| compound | case | functional | remark | transition-state energy relative to the gas-phase reactant [eV] | ΔΔE_TS (covered − clean, each vs. gas phase) [eV] |
|---|---|---|---|---|---|
| the reaction (CH3)2NNH2* → N(CH3)2* + NH2* on Mo(110) precovered with 8.0 Cl per nm² | 1.12 nm² cell | r2SCAN+rVV10//rev-vdW-DF2 | the same calculation in rev-vdW-DF2 missed its lab check on clean surfaces' barriers; the barrier may be too high, as the path starts above the reactants' lowest state; the layer rearranges into a higher form than its reference, and a lower one may exist | 0.31 | 1.83 |